DFT results

IrRuZnGa (#216); PBEsol; bulk elastic modulus 235 GPa
TlNa4Cl5 (Immm); PET-OMAD-S+D3(BJ) (machine-learned potential); bulk elastic modulus 28 GPa
Mn2Rh3Ge (P-3m1), at 6 GPa; PBEsol; bulk elastic modulus 247 GPa
Co₂Pt₂Ni₃ (#166); PBEsol; bulk elastic modulus 244 GPa
Mg2ZnSn3O6 (Cm); MACE-MPA-0 (machine-learned potential); bulk elastic modulus 76 GPa
Mg₃WCu₁₂ (#123); SevenNet-l3i5 (machine-learned potential); bulk elastic modulus 128 GPa
Mg₂ScN (#166), keeping the Mg₂InN lattice; PBEsol; bulk elastic modulus 70 GPa
Sr2CdO2I2 (C2/m); rVV10; bulk elastic modulus 38 GPa
LuI₃O₉ (#14), keeping the EuI₃O₉ lattice; PBEsol; bulk elastic modulus 26 GPa
Nb₃In (#123); HSE06; bulk elastic modulus 154 GPa
Co₄MgIn₃ (#123); r2SCAN; bulk elastic modulus 139 GPa
ordered HfTe₀.₂₅Se₀.₇₅ (#9), Cc ordering, 50% unlike pairs; PET-MAD-S 1.6 (machine-learned potential); bulk elastic modulus 119 GPa
RhBO₃ (#167); r2SCAN; bulk elastic modulus 230 GPa
TiRhCo₂ (#123); r2SCAN (remark: doubtful: a missing or small moment may come from starting with too little spin, or none); bulk elastic modulus 240 GPa
NiAl₂Cu₃ (#47); SevenNet-l3i5 (machine-learned potential); bulk elastic modulus 137 GPa
Nb₅CoZn₄ (#123); r2SCAN; bulk elastic modulus 151 GPa
Co₃Pd₅ (#123); LDA; bulk elastic modulus 232 GPa
Zn₂MnO₃ (#164); PET-OMat-S (machine-learned potential); bulk elastic modulus 158 GPa
NaAlAsH (#186); MACE-MPA-0 (machine-learned potential); bulk elastic modulus 37 GPa
InGa₃PSb₃ (#156); SevenNet-0 (machine-learned potential); bulk elastic modulus 40 GPa
AgTi4 (R-3m); PBEsol; bulk elastic modulus 115 GPa
SrLa₂SnO₆ (#148); SG4; bulk elastic modulus 93 GPa
FeGa₆Ge₂ (#189); PBEsol; bulk elastic modulus 84 GPa
Mg₄Pd₃In (#123); PBEsol; bulk elastic modulus 86 GPa
Ba₃Fe₂CuO₈ (#47); CHGNet 0.3.0 (machine-learned potential); bulk elastic modulus 97 GPa
Zr₂Pd₂InAs (#122); r2SCAN; bulk elastic modulus 130 GPa
LuInCl₆ (#12); PET-MAD-S 1.6+D3(BJ) (machine-learned potential); bulk elastic modulus 15 GPa
Fe₃Cu (#63); PET-OMat-S (machine-learned potential); bulk elastic modulus 159 GPa
MgSc₂SiSe₆ (#148); HSE06; bulk elastic modulus 53 GPa
SrCd₃Ga₂ (#191), keeping the SrAg₃Ga₂ lattice; PET-OMat-S (machine-learned potential); bulk elastic modulus 77 GPa
Sc₃Au₂Cu (#164); MACE-MPA-0 (machine-learned potential); bulk elastic modulus 82 GPa
Ba₂ZrGeO₆ (#123); rigid-ion Morse (force field); bulk elastic modulus 184 GPa